At the RPBE//rev-vdW-DF2 level, HI decomposition (HI* → H* + I*) over O-modified Mo(110) with 10.7 O adatoms per nm² (1.12 nm² of surface per periodic cell) (remark: the layer has a lower arrangement that the search missed; the saddle is mainly another motion than the bond's breaking) shows an energy barrier for the surface reaction from the adsorbed initial state of 0.44 eV.
According to optB88-vdW//rev-vdW-DF2, the reaction BH2N(C(CH3)(NCH3))(CH3)* → Me-amd* + BH2* on Rh(111) (Me-amd: N,N'-dimethylacetamidinate) (remark: the same calculation in rev-vdW-DF2 missed its lab check) has an energy barrier for the surface reaction from the adsorbed initial state of 0.74 eV and an E$_{TS}$ − E(gas-phase reactant) of -1.95 eV.
At the optB88-vdW//rev-vdW-DF2 level, the transfer of one O atom from adsorbed CH$_{3}$C(O)$_{2}$CHC(CH$_{3}$)O to the Ru(10$\bar{1}$1) surface to leave adsorbed acetylacetonate (acac: acetylacetonate) (remark: the same calculation in rev-vdW-DF2 missed its lab check) shows an energy barrier for the surface reaction from the adsorbed initial state of 0.24 eV.